LaPd5/Si(001) stack by r2SCAN → interfacial energy -1.08 J/m²
Ni2Si/Si(001) stack, with S segregated at the interface by r2SCAN → interfacial energy 1.08 J/m²
Lu5Si3/InAs(110) stack by r2SCAN → interfacial energy -0.57 J/m²
MgAu/ZnS(001) stack by r2SCAN → interfacial energy -0.13 J/m²
Nb3Sb/Si(111) stack by r2SCAN → interfacial energy 0.50 J/m²
CuTe/GaP(110) stack by r2SCAN → interfacial energy 0.54 J/m²
TaSi2/Si(001) stack, with Ti segregated at the interface by r2SCAN → interfacial energy 1.22 J/m²
Ca on AlGaAs2(001) by r2SCAN → interfacial energy -2.74 J/m²
Li/SiGe(001) stack by r2SCAN → interfacial energy -0.95 J/m²
TiSi2/Si(111) stack, with Zn segregated at the interface by r2SCAN → interfacial energy 1.31 J/m²
NiSb/AlGaN2(10-10) stack by r2SCAN → interfacial energy 2.04 J/m²
NiSi2/AlGaSb2(001) stack by r2SCAN → interfacial energy 0.85 J/m²
VSi2/Si(110) stack, with Ga segregated at the interface by r2SCAN → interfacial energy 1.58 J/m²
IrO2/ZnO(0001) stack by r2SCAN → interfacial energy 1.50 J/m²
ScH2/Cd2SeTe(001) stack by r2SCAN → interfacial energy -0.62 J/m²
YS on 3C-SiC(001) by r2SCAN → interfacial energy 1.89 J/m²
VSb2/ZnO(0001) stack by r2SCAN → interfacial energy 0.33 J/m²
YIr on ZnS(001) by r2SCAN → interfacial energy -0.84 J/m²
YGa on c-BN(110) by r2SCAN → interfacial energy 3.12 J/m²
MoNi3/InGaP2(001) stack by r2SCAN → interfacial energy 0.14 J/m²
Ni2Si/InGaAs2(110) stack by r2SCAN → interfacial energy 1.38 J/m²
HfRh/H-terminated diamond(111) stack by r2SCAN → interfacial energy 0.40 J/m²
V2AlC on GaP(110) by r2SCAN → interfacial energy 0.60 J/m²
Nb3Au2/Ge(110) stack by r2SCAN → interfacial energy 0.60 J/m²